Computed values

formula; symmetry; system; theory; result
Cu2SiO3; Cmc21; +1.6% biaxial strain in the (100) plane, other dimensions held; rVV10; "energy relative to the unstrained cell 6.978 meV/atom; mean in-plane stress, positive in tension 5.178 GPa"
TaNi2In; Fm-3m; -; MACE-MPA-0 (machine-learned potential); bulk modulus 174 GPa